Crystal; Symmetry; Case; Method; Remark; Result
N on O's site in amorphous InGaZnO4 of low density (4.75 g/cm³); -; at an O site originally bonded to Ga at 1.80 Å, Zn at 1.91 Å, Zn at 2.10 Å; DD-PBE0; "a learned potential made the glass; not checked against measurements, and a related check on crystals missed; one site in one model"; "transition level ε(+/-) measured down from the CBM 1.59 eV; transition level ε(+/-) measured from the VBM 2.67 eV"
bare a-HfO2; -; reaction MoO2Cl2 → MoO2Cl* + Cl*, 1.19 nm² cell, gas at 10 Pa; transition-state theory on optB88-vdW//r²SCAN+rVV10; "r2SCAN+rVV10 missed its lab check on sticking probabilities; no saddle was found; one patch of a glass that a learned potential made; the path is probably at a poor site; the product can fall back, so it assumes a further step that takes 1 s"; "log₁₀ of the net reaction rate per surface site (s⁻¹) at 150 °C, side reactions ignored -2.2; log₁₀ of the net reaction rate per surface site (s⁻¹) at 250 °C, side reactions ignored -1.7; log₁₀ of the net reaction rate per surface site (s⁻¹) at 350 °C, side reactions ignored -1.3; log₁₀ of the net reaction rate per surface site (s⁻¹) at 450 °C, side reactions ignored -1.0"
N2 adsorbed on α-cristobalite SiO2(101) with 2.4 OSiMe3 and 2.4 OH per nm²; -; coverage 0.61 per nm², intact; r²SCAN+rVV10; one of several forms of this termination; "adsorption-induced deformation energy of the surface 0.02 eV; ΔE_def of the adsorbate 0.00 eV; interaction energy of the deformed adsorbate and surface -0.23 eV; non-local van der Waals contribution to the adsorption energy -0.13 eV; adsorption-induced change in zero-point energy 0.03 eV; highest harmonic wavenumber of the adsorbate 2430 cm^-1"
a single Mo adatom at a B step (with a triangular microfacet) of Al(111); -; -; r²SCAN+rVV10; "this method missed its lab check on barriers; the adatom is metastable, as it's lower once it enters or rearranges the surface; it may sink or react before it hops; functionals disagree on its spin"; "diffusion barrier for hops on the terrace above the step 0.155 eV; Ed for hopping along the lower side of the step edge 0.185 eV"
bixbyite In2O3; -; nearest-neighbor Ga_In–V_In pair, charge 0, spin 1/2, on the In site with 6 O at a mean 2.19 Å and the In site with 6 O at a mean 2.19 Å, about C1 symmetry, nucleus: In with 6 O at 2.09 to 2.49 Å, 2.49 Å from the atom with the most spin; HSE06; the isotropic part lacks core polarization; "indium-115 isotropic HFC constant -30.6 MHz; ¹¹⁵In anisotropic HF coupling A_aniso (A∥ = A_iso + 2A_aniso) 0.62 MHz"
gas-phase reaction Zr(tBu)(OMe)3 → Zr(OMe)3 + tBu; -; -; PBE0-D3(BJ); not checked against measurements; "DH_298 (bond dissociation enthalpy) 236.2 kJ mol⁻¹; entropy of reaction, ΔS_rxn (T = 298 K, P = 1 bar) 203 J/(mol K)"
Cu replacing W at the (112)[1-10] STGB in C11b WSi2; -; substituting on the most open W site, one solute atom per 0.82 nm²; r2SCAN; not checked against measurements; impurity segregation energy with respect to a substitutional lattice site in bulk WSi2 (negative if bound) -0.42 eV
bare W(110); -; "WOCl4 adsorbed on a full inhibitor layer of butanethiol (bound by BuSH → C4H9* + S* + ½ H2; 2.7 per nm²), 1.48 nm² cell"; optB88-vdW//r²SCAN+rVV10; "not checked against measurements; the adsorbed precursor is ionized, so this holds only at about one per cell"; adsorption energy of the intact molecule, negative when bound -1.60 eV
H-passivated Si(100)-2×1 with each dimer atom bonded to one H; -; reaction Si-H* + SiH3Cl → Si-Cl* + SiH4, 1.18 nm² cell; r²SCAN+rVV10; this method missed its lab check on barriers; "energy barrier with respect to the adsorbed state 1.71 eV; transition-state level, with the zero of energy at the separated reactants 1.46 eV"
hydrogen interstitial defect in a-In-Ga-O, In/Ga = 1/2; -; charge -1, with H bonded to Ga at 1.56 Å, and 2.42 Å from the nearest O; r2SCAN; "a learned potential made the glass; this method's wavenumbers just missed their lab check"; "frequency of the highest harmonic H mode 1915 cm^-1; Bader atomic charge of H -0.44 e"
Xe + Tl system (two neutral atoms in free space); -; lowest electronic state found, positive if the Tl end is positive; scalar-relativistic r²SCAN; -; "dipole moment with the atoms 0.4 Å apart -1.80 D; dipole moment with the atoms 0.45 Å apart 0.32 D; dipole moment with the atoms 0.5 Å apart 0.21 D; dipole moment with the atoms 0.6 Å apart -1.75 D; dipole moment with the atoms 0.7 Å apart -0.60 D; dipole moment with the atoms 0.8 Å apart 1.73 D"
orthorhombic RhSi; No. 62; W_Rh; RPBE + defect scattering theory; "not checked against measurements; only the initial slope, as a whole at.% may add far less"; average residual resistivity per at.% over crystal directions, dilute limit 287 μΩ cm per at.%